compound	symmetry	system	theory	remark	isotropic ⁹¹Zr HFCC [MHz]
monoclinic ZrO2	P21/c	C on O's site next to a vacancy of O, charge -1, spin 1/2, on the O site with 4 Zr at a mean 2.21 Å and the O site with 3 Zr at a mean 2.09 Å, about C1 symmetry, nucleus: Zr with 6 O at 2.04 to 2.28 Å, with the most spin	DD-PBE0 on HSE06 geometries	hardly checked against measurements for such a metal; much of the isotropic part may be the PAW potential's error; the isotropic part is numerically unsure by about 3 MHz; the orbital term is left out, and may be large; the isotropic part lacks core polarization	-93.1